Calculated properties

formula  symmetry  theory  average interband ε₂ between 800 and 2500 nm
PtPd3Sc  #12  r2SCAN meta-GGA  40